Calculated properties

Calculations on TiRu3Al6 [Amm2, No. 38] with PBEsol yield a formation energy from the elements of -0.53 eV per atom.
Calculations on Na2PbO2 [C2/c] with MACE-MPA-0 (machine-learned potential) yield a formation energy from the elements of -1.30 eV per atom.
With r2SCAN+D3(BJ)-ATM, we obtain for Bi4O3S3 [C2, No. 5] a formation energy from the elements of -0.80 eV per atom.
With TPSS, we obtain for Mg2H2SnO5 [Imm2, No. 44] (remark: doubtful: it includes the strain energy of another functional's geometry) a formation energy from the elements of -1.80 eV per atom.
With PET-OMAD-S (machine-learned potential), we obtain for Pb2Sc2Se5 [P-3m1, No. 164] (43% unlike-species pairs, P-3m1 ordering) (remark: doubtful: it includes the strain energy of another functional's geometry) a formation energy from the elements of -1.08 eV per atom.
With PET-OMat-S (machine-learned potential), we obtain for Ni3Sn2Bi2 [Cm] a formation energy from the elements of -0.08 eV per atom.
With LAK, we obtain for Ta2Se5 [C2/m, No. 12] (remark: doubtful: it includes the strain energy of another functional's geometry) a formation energy from the elements of -0.50 eV per atom.
With LDA, we obtain for SrAl2TiO6 [P4/mmm, No. 123] (remark: doubtful: it includes the strain energy of another functional's geometry) a formation energy from the elements of -3.12 eV per atom.
Calculations on W2CrS6O3 [Cmmm] with r2SCAN (remark: doubtful: it includes the strain energy of another functional's geometry) yield a formation energy from the elements of -0.77 eV per atom.
Calculations on ZrMoN2 [P-6m2] with PBEsol yield a formation energy from the elements of -1.07 eV per atom.
With PBE+U, we obtain for EuRe2AlC [Cmcm] a formation energy from the elements of -0.05 eV per atom.
Calculations on SnAs2CSe5 [P3m1, No. 156] with PET-OMat-S (machine-learned potential) (remark: doubtful: it includes the strain energy of another functional's geometry) yield a formation energy from the elements of 0.39 eV per atom.
Calculations on MoReS4 [P-6m2] with PBEsol (remark: doubtful: it includes the strain energy of another functional's geometry) yield a formation energy from the elements of -0.72 eV per atom.
With MACE-MPA-0 (machine-learned potential), we obtain for Eu2ZnAl3 [R-3m, No. 166] a formation energy from the elements of -0.38 eV per atom.
Calculations on Ba2BiNbO6 [P4/mmm] with PBE yield a formation energy from the elements of -2.49 eV per atom.
With r2SCAN, we obtain for Re3C [Cmcm, No. 63] a formation energy from the elements of 0.15 eV per atom.